Calculated properties

[optB86b-vdW] MnCoAl2, (110)-oriented slab, thickness ~8 Å, Sn replacing the outermost Al atoms: electron work function = 4.4 eV
[PBEsol] AlCu, (11-20) film, about 10 Å thick: electron work function = 4.1 eV
[LDA] IrPd3 (P-3m1), (10-10) surface, 7.0 Å film: electron work function = 5.6 eV
[PW91] ordered BiSbSe0.5Te2.5, Sn substitutional on Sb (next to 1 Se and 5 Te) in a sheet, 1 in every 4 substituted (remark: doubtful): electron work function = 4.8 eV
[r²SCAN] β1-NiZn, (110) surface, t_film = 5.7 Å: electron work function = 4.6 eV
[PBE] ReSTe (F-43m, #216), (001) surface, t_film = 10.0 Å: electron work function = 4.5 eV
[r²SCAN] Si5C3Ge2 (C2, #5), (100) surface, t_film = 3.8 Å: electron work function = 5.0 eV
[PBE+D3(BJ)] 4H-Ag (P63/mmc), (0001) surface, 4.7 Å film (remark: doubtful: the k-mesh, or the interpolation on it, may be too coarse): electron work function = 4.6 eV [experimental value: Ag (phase not stated): work function 4.3 eV (average of many determinations)]